CCCCHO adsorbed on the Mo (110) facet
functional: r2SCAN+rVV10//rev-vdW-DF2
remark: the same calculation in rev-vdW-DF2 missed its lab check
E_form (ref. CH4(g), H2O(g), H2(g)): 3.82 eV

Ru(Me-amd)2(CO) adsorbed on Ru(10-15), Me-amd: N,N'-dimethylacetamidinate
functional: optB88-vdW//rev-vdW-DF2
remark: the same calculation in rev-vdW-DF2 missed its lab check; some starts fell apart, so it may be short-lived
formation energy w.r.t. Ru(s) + CH4(g) + NH3(g) + H2O(g) + H2(g): 5.46 eV